First-principles data

| formula | space group | system | functional | remark | result |
|---|---|---|---|---|---|
| ReLiO3 | R3c, no. 161 | neutral Re_Li, 40-atom cell | r²SCAN | doubtful: the result may have an error that comes from the set-up or the analysis | mean outward shift of the defect site's first shell of neighbours -0.186 Å |
| ZnMgS2 | I-42d, no. 122 | neutral Va_S, 32-atom cell | r²SCAN | - | mean outward shift of the defect site's first shell of neighbours -0.254 Å; largest shift of a host atom 0.551 Å |
| Pb6S2Se3Te | P-3m1 | neutral S vacancy, 36-atom cell | HSE06 | - | mean outward shift of the defect site's first shell of neighbours -0.041 Å; largest shift of a host atom 0.083 Å |
| CaIr2Sn2 | P4/nmm | neutral Ir vacancy (4-fold site), 30-atom cell | r²SCAN | - | mean outward shift of the defect site's first shell of neighbours -0.207 Å; largest shift of a host atom 0.213 Å |